Computed values

amorphous Al2O3 film surface with an areal OH density of 7.2/nm², trimethylindium adsorbed on a full inhibitor layer of aniline (bound by aniline + OH* → C6H6N* + H2O; 4.5 per nm²), less one molecule per cell,, supercell area of 1.11 nm² | transition-state theory on HSE06-D3(BJ)//r2SCAN+rVV10 (remark: not checked against measurements; one patch of a glass that a learned potential made; the slab has a lower form; with estimated vibrations) | Arrhenius activation energy of molecular desorption (250 °C) 1.10 eV | log10 of the rate constant of molecular desorption in s⁻¹ (150 °C) 7.4 | log10 of the rate constant of molecular desorption in s⁻¹ (250 °C) 9.9 | log10 of the rate constant of molecular desorption in s⁻¹ (350 °C) 11.6
bare Mo(110) slab, AlCl3 adsorbed on a full inhibitor layer of (dimethylamino)trimethylsilane (bound by SiMe3(NMe2) → SiC5H14N* + ½ H2; 2.0 per nm²), less one molecule per cell,, supercell area of 1.54 nm² | transition-state theory on r2SCAN+rVV10 (remark: not checked against measurements; with estimated vibrations) | Arrhenius activation energy of molecular desorption (250 °C) 3.03 eV | log10 of the prefactor of molecular desorption in s⁻¹ (250 °C) 16.9 | log10 of the rate constant of molecular desorption in s⁻¹ (150 °C) -19.2 | log10 of the rate constant of molecular desorption in s⁻¹ (250 °C) -12.3 | log10 of the rate constant of molecular desorption in s⁻¹ (350 °C) -7.6
bare Cu(110) slab, bis(ethylcyclopentadienyl)ruthenium adsorbed on a full inhibitor layer of (dimethylamino)trimethylsilane (bound by SiMe3(NMe2) → SiC5H14N* + ½ H2; 1.9 per nm²), less one molecule per cell,, supercell area of 1.08 nm² | transition-state theory on optB88-vdW//r2SCAN+rVV10 (remark: not checked against measurements; with estimated vibrations) | Arrhenius activation energy of molecular desorption (250 °C) 1.45 eV | log10 of the rate constant of molecular desorption in s⁻¹ (150 °C) 0.4 | log10 of the rate constant of molecular desorption in s⁻¹ (250 °C) 3.7 | log10 of the rate constant of molecular desorption in s⁻¹ (350 °C) 6.0
clean a-HfO2 surface, HfCl4 adsorbed on a full inhibitor layer of aniline (bound by aniline → C6H6N* + H*; 1.7 per nm²), less one molecule per cell,, supercell area of 1.19 nm² | transition-state theory on HSE06-D3(BJ)//r2SCAN+rVV10 (remark: not checked against measurements; one patch of a glass that a learned potential made; the reference layer relaxed to a lower form; with estimated vibrations) | Arrhenius activation energy of molecular desorption (250 °C) 3.19 eV | log10 of the rate constant of molecular desorption in s⁻¹ (150 °C) -20.9 | log10 of the rate constant of molecular desorption in s⁻¹ (250 °C) -13.6 | log10 of the rate constant of molecular desorption in s⁻¹ (350 °C) -8.7
bare W(110) slab, MoCl5 adsorbed on a full inhibitor layer of aniline (bound by aniline → C6H6N* + ½ H2; 2.7 per nm²), supercell area of 1.48 nm² | transition-state theory on r2SCAN+rVV10 (remark: not checked against measurements; the inhibitors move aside, over an unknown barrier; with estimated vibrations) | Arrhenius activation energy of molecular desorption (400 °C) 3.56 eV | log10 of the prefactor of molecular desorption in s⁻¹ (400 °C) 18.7 | log10 of the rate constant of molecular desorption in s⁻¹ (250 °C) -15.6 | log10 of the rate constant of molecular desorption in s⁻¹ (400 °C) -8.0 | log10 of the rate constant of molecular desorption in s⁻¹ (550 °C) -3.1
amorphous SiO2 film surface with an areal OH density of 4.1/nm², tris(cyclopentadienyl)lanthanum adsorbed on a full inhibitor layer of (dimethylamino)trimethylsilane (bound by SiMe3(NMe2) + H* → SiC3H9* + C2H7N; 2.8 per nm²), less one molecule per cell,, supercell area of 1.45 nm² | transition-state theory on r2SCAN+rVV10 (remark: not checked against measurements; one patch of a glass that a learned potential made; the slab has a lower form; with estimated vibrations) | Arrhenius activation energy of molecular desorption (250 °C) 0.90 eV | log10 of the prefactor of molecular desorption in s⁻¹ (250 °C) 17.6 | log10 of the rate constant of molecular desorption in s⁻¹ (150 °C) 6.8 | log10 of the rate constant of molecular desorption in s⁻¹ (250 °C) 8.9 | log10 of the rate constant of molecular desorption in s⁻¹ (350 °C) 10.2
bare TiN(100), Mo(CO)6 adsorbed on a full inhibitor layer of ethanol (bound by EtOH → C2H5O* + ½ H2; 6.7 per nm²), less one molecule per cell,, 1.78 nm² cell | transition-state theory on optB88-vdW//r2SCAN+rVV10 (remark: not checked against measurements; with estimated vibrations) | Arrhenius activation energy of molecular desorption (250 °C) 0.59 eV | log10 of the rate constant of molecular desorption in s⁻¹ (150 °C) 9.3 | log10 of the rate constant of molecular desorption in s⁻¹ (250 °C) 10.7 | log10 of the rate constant of molecular desorption in s⁻¹ (350 °C) 11.6
bare Ru(0001), bis(ethylcyclopentadienyl)ruthenium adsorbed on a full inhibitor layer of (3-aminopropyl)triethoxysilane (bound by APTES → SiC9H22NO3* + ½ H2; 1.3 per nm²), less one molecule per cell,, 1.57 nm² cell | transition-state theory on optB88-vdW//r2SCAN+rVV10 (remark: not checked against measurements; with estimated vibrations) | Arrhenius activation energy of molecular desorption (250 °C) 1.68 eV | log10 of the rate constant of molecular desorption in s⁻¹ (150 °C) -1.6 | log10 of the rate constant of molecular desorption in s⁻¹ (250 °C) 2.3 | log10 of the rate constant of molecular desorption in s⁻¹ (350 °C) 4.9